First-principles data

BeCu2GeS4 (C2, No. 5) was studied in MS2 (remark: doubtful), where its average electron effective mass equals 0.42 m₀. Within LDA, AgP2BiSe6 (R-3, No. 148) is found to have an average electron effective mass of 0.20 m₀. In2HfSiO7 (Cm, No. 8) was studied in LDA, where its average electron effective mass equals 0.41 m₀. Within r2SCAN, BiGaO3 (P2_1/c, No. 14) is found to have an average electron effective mass of 1.46 m₀. Ag2CdSnTe3Se (Cm, No. 8) was studied in TASK, where its average electron effective mass equals 0.09 m₀. RbAuSeS2 (C2/c, No. 15) was studied in LDA, where its average electron effective mass equals 0.53 m₀. BaSr2Sc2O6 (I4/mmm) was studied in HSEsol, where its average electron effective mass equals 1.02 m₀. LaY3Hf4O14 (R-3m, No. 166) was studied in PBEsol, where its average electron effective mass equals 0.65 m₀. ordered Cs0.5K0.25Rb0.25Mg0.5Cd0.5Sb (Fmm2, No. 42) was studied in SCAN, where its average electron effective mass equals 0.14 m₀. Within r2SCAN+D4, Ba2SiO2S2 (P2_1/m, No. 11) is found to have an average electron effective mass of 0.67 m₀. Within PBEsol, ordered Al2Se2.5S0.5 (Cm, No. 8) (remark: doubtful: it relaxed to a cell whose proportions differ from the given one's by over 8%) is found to have an average electron effective mass of 0.36 m₀. Within TM, Ca4H7F (P-43m) is found to have an average electron effective mass of 0.62 m₀.